| Crystal | Symmetry | System | Functional | Remark | Result | lab value |
|---|---|---|---|---|---|---|
| cubic Ti3Si | Pm-3n, cubic | - | HISS | without LO-TO splitting | ω_max(Γ) 396 cm^-1 | - |
| cubic CuNi4La | F-43m, cubic | - | TM | - | atomic volume 13.7 A^3/atom | - |
| hexagonal cobalt monogermanide | P6/mmm, hexagonal | - | r²SCAN+rVV10 | - | DOS near EF (about ±0.2 eV) 0.368 states/eV per atom | - |
| orthorhombic Ga3Co6Nb2Ti | Immm, orthorhombic | - | MACE-MPA-0 (machine-learned potential) | - | polycrystalline shear modulus in the Voigt-Reuss-Hill approximation 64.00 GPa; polycrystalline Young's modulus (Hill) 173.6 GPa; highest phonon frequency at q = 0 for the cell used in the calculation 248.2 cm^-1; mixing energy relative to TiCo2Ga and NbCo2Ga in the Fm-3m structure 1.501 meV/atom; VRH Poisson's ratio 0.356; isotropic aggregate VP 5.783 km/s | - |
| NaIn2GaBr4 | P2/m | - | evGW0@PBEsol | - | calculated smallest direct gap 2.219 eV | - |
| VNi5 | P4/mmm | - | TM | - | atomic volume 10.8 A^3/atom | - |
| monoclinic lanthanum niobate | - | biaxial ε∥ = -1.2%, (001) plane | r2SCAN | - | lowest zone-centre optic mode frequency (negative when imaginary) 111.6 cm^-1; mean clamped-ion dielectric constant 4.473; zero-frequency electronic refractive index (directional average) 2.115 | unstrained LaNbO4 (fergusonite, C2/c): refractive index = 2.077 (single crystal, least principal value) |
| FeSi | Pm-3m | +2% biaxial strain in the (001) plane | LDA | - | lowest zone-centre optic mode frequency (negative when imaginary) 307.5 cm^-1 | - |
| monoclinic BiMgS2I | C2/m, monoclinic | - | PBEsol | - | zero-frequency electronic refractive index (directional average) 2.912 | - |
| Ga4AlAs2N3 | P1 | - | LDA | - | formation energy -0.55 eV per atom | - |
| tetragonal Cu2ScLaO2Te2 | P4mm, tetragonal | - | TASK | - | conduction-band effective mass 0.98 m₀ | - |
| rhombohedral Zn4BeSSe4 | R3m, rhombohedral | - | r²SCAN+D4+SOC | - | formation energy -0.88 eV per atom | - |
| trigonal TaZrSe2Te2 | P3m1, trigonal | - | rVV10 | - | atomic volume 26.9 A^3/atom | - |
| TaNbN2 | Pmm2 | - | LDA | doubtful: it includes the strain energy of another functional's geometry | formation energy -1.82 eV per atom | - |
| antiperovskite InCo3N | - | with the lattice vectors of Co3PdN | PET-OMat-S (machine-learned potential) | - | lowest zone-centre optic mode frequency (negative when imaginary) 166.9 cm^-1 | - |
| tetragonal CuNiV2 | P4/mmm, tetragonal | - | r2SCAN | - | DOS near EF (about ±0.2 eV) 0.903 states/eV per atom; average band velocity magnitude at EF 3.471 10⁵ m/s; Drude plasma energy ħω_p averaged over directions 5.555 eV; basal-plane Drude plasma energy ħω_p 6.045 eV; Drude plasma energy ħω_p along the c axis 4.416 eV; orientation-averaged ρλ product 7.260 10⁻¹⁶ Ω m² | - |
| SrAg2Se2 | P-3m1 | - | PBEsol | - | hole effective mass (harmonic mean over directions) 0.163 m₀; polycrystalline shear modulus in the Voigt-Reuss-Hill approximation 17.15 GPa; polycrystalline Young's modulus (Hill) 46.77 GPa; single-crystal elastic constant C11 91.98 GPa; single-crystal elastic constant C12 42.92 GPa | - |
| tetragonal OsLaSi3 | I4mm, tetragonal | with the lattice vectors of LaFeSi3 | PBEsol | - | DOS near EF (about ±0.2 eV) 0.353 states/eV per atom | - |
| rhombohedral SnPb | R-3m, rhombohedral | ε_[1-100] = -3%, uniaxial | PBEsol | - | atomic volume 37.7 A^3/atom | - |
| ZrTe2 | C2/m | - | PBEsol | - | bulk elastic modulus 38 GPa | - |
| tetragonal PbSiGe6 | I-4, tetragonal | biaxial ε∥ = +1%, (001) plane | r²SCAN+SOC | - | atomic volume 24.6 A^3/atom | - |
| tetragonal Rb2TeBr4 | I4/mmm, tetragonal | with the lattice vectors of Rb2SeBr4 | r2SCAN | without LO-TO splitting | ω_max(Γ) 161 cm^-1 | - |
| trigonal MgKTeI | P3m1, trigonal | - | r2SCAN | - | mass per unit volume 3.455 g/cm^3; mean NN distance 2.937 Å; a 4.610 Å; length of lattice vector c 8.302 Å; average K-site bond length (6 nearest neighbors) 3.509 Å | - |
| orthorhombic InMgNiRh | Pmmm, orthorhombic | - | MACE-MPA-0 (machine-learned potential) | doubtful: the cell and its end members may not have kept one structure | mixing energy relative to RhNiMg2 and RhNiIn2 in the P4/mmm structure -66.66 meV/atom | - |